HgRbCl₃ (P4/mmm, #123); r²SCAN+rVV10; formation energy -1.5 eV per atom